Calculated properties

a shorted capacitor of wurtzite Al0.67Sc0.33N (0001) between W(110) electrodes, 8 cation planes thick, ordered alloy with zigzag chains of the rarer cation, bcc W strained to fit the film, abrupt single-domain model, with 1/3 N added for each outermost cation at its top interface, polarized toward the top interface
functional: r2SCAN+rVV10
remark: not checked against measurements
out-of-plane electric field in the film (negative if it opposes the polarization): 3.7 MV/cm

amorphous InGaZnO_x (In/Ga/Zn molar ratio 2/1/3), In atom (neighbours O at 2.10, 2.12, 2.20 and 2.28 Å; H at 1.79 Å; nearest metal Ga at 3.15 Å; 1.79 Å from the defect) at an O vacancy holding one H (charge -1; as H on metal; the missing O was bonded to 2 In and 2 Zn; nearest metals Zn at 1.7 Å, In at 1.8 Å, Zn at 2.0 Å, In at 2.4 Å and In at 3.5 Å)
functional: LAK ΔSCF on r2SCAN geometries
remark: not checked against measurements; a learned potential made the glass; it may ionize in a larger cell; metals trap two of the electrons, and in HSE06 such forms are almost never as stable as charge +1; without the cell's charged background, about 0.2 eV higher per unit of positive charge
core-level In 3d binding-energy shift (relative to its element's mean in the defect-free film): -0.14 eV

SiO₂/GaN (polar faces), Ga dangling bond (backed by three N) with added O (charge -1; 0.2 Å into the GaN from the interface at the Ga face (0001) of GaN; nearest its centre are Ga at 1.0 Å, O at 1.0 Å and N at 2.1 Å) in a stack
functional: PBEsol on HSE06 geometries
remark: atoms' shifts narrowly missed their lab check; one small model of the interface
initial-state Ga 2p binding-energy shift caused by the defect (one atom 1.0 Å from the defect's centre): -0.08 eV
initial-state N 1s binding-energy shift caused by the defect (one atom 2.1 Å from the defect's centre, the lower in value of 2 sorts there): -1.01 eV
initial-state N 1s binding-energy shift caused by the defect (one atom 2.1 Å from the defect's centre, the higher in value of 2 sorts there): -0.73 eV
initial-state Ga 2p binding-energy shift caused by the defect (one atom 2.2 Å from the defect's centre, the lower in value of 2 sorts there): -1.09 eV
initial-state Ga 2p binding-energy shift caused by the defect (one atom 2.2 Å from the defect's centre, the higher in value of 2 sorts there): -1.01 eV
initial-state O 1s binding-energy shift caused by the defect (one atom 2.9 Å from the defect's centre): -0.76 eV

the reaction CH2CCH* → CH2CC* + H* on Al-terminated Ni2Al3(10-11)
functional: rev-vdW-DF2
remark: this method missed its lab check
activation barrier from the adsorbed reactant: 1.57 eV

amorphous InGaZnO_x (In/Ga/Zn molar ratio 1/3/6), H atom (neighbours Ga at 1.56 Å (which has 3 O), Zn at 1.98 Å (4 O); nearest O at 2.17 and 2.59 Å) at an O vacancy holding one H (charge 0; as H on metal; the missing O was bonded to 1 In, 2 Ga and 1 Zn; nearest metals Zn at 1.7 Å, Ga at 1.9 Å, Ga at 2.3 Å, In at 2.7 Å and Ga at 3.2 Å)
functional: LAK on r2SCAN geometries
remark: not checked against measurements; a learned potential made the glass; it may ionize in a larger cell; this form is never the stable one in HSE06
isotropic ¹H hyperfine coupling: 11.2 MHz
principal ¹H hyperfine value (smallest in size): 9.4 MHz
principal ¹H hyperfine value (middle in size): 10.8 MHz
principal ¹H hyperfine value (largest in size): 13.4 MHz

clean Ru(0001) surface, band of the antisymmetric deformation of CH3 bonded to Si (mixed with the umbrella of CH3 bonded to N; the higher in wavenumber of 2 such; 3 modes per cell) at the reacting site after the step SiMe3* → SiMe2* + Me* (earlier: SiMe3(NMe2) dissociates at its bond to NMe2), in-plane cell area of 1.0 nm²
functional: r2SCAN+rVV10
remark: such values missed their lab check in r2SCAN+rVV10; the product may have lower forms
harmonic wavenumber (intensity-weighted mean): 1423 cm-1
harmonic wavenumber with D in place of H: 1032 cm-1

a-In-Zn-O (cation ratio In:Zn = 1:2), O atom (neighbours Zn at 1.89 Å (which has 5 O), Zn at 1.98 Å (2 O), Zn at 2.01 Å (5 O), In at 2.16 Å (6 O); 3.8 Å from the defect) at an O vacancy holding one H (charge -1; as H on metal; the missing O was bonded to 5 Zn; nearest metals Zn at 1.8 Å, Zn at 1.9 Å, Zn at 2.1 Å, Zn at 2.2 Å and Zn at 2.3 Å)
functional: r²SCAN
remark: such values missed their lab check; a learned potential made the glass; it may ionize in a larger cell; metals trap two of the electrons, and in HSE06 such forms are almost never as stable as charge +1
quadrupole coupling C_Q of ¹⁷O: -1.44 MHz
field-gradient asymmetry η: 0.22

amorphous InGaZnO_x (In/Ga/Zn molar ratio 5/1/3), Zn atom (bonded to 5 O at 1.99 to 2.19 Å), quenched structure 6, no defects
functional: r²SCAN
remark: such values missed their lab check; a learned potential made the glass
quadrupole coupling C_Q of ⁶⁷Zn: 16.5 MHz
field-gradient asymmetry η: 0.81